{"formula": "CdCrO4", "sg": "C2/m", "xc": "HSE06", "calculated direct gap Eg^dir [eV]": 3.85, "calculated Eg (with SOC) [eV]": 3.77}
{"formula": "InAlSb2", "sg": "P-4m2", "xc": "HSE06", "calculated direct gap Eg^dir [eV]": 1.27, "calculated Eg (with SOC) [eV]": 1.03, "calculated minimum direct band gap with spin-orbit coupling [eV]": 1.03}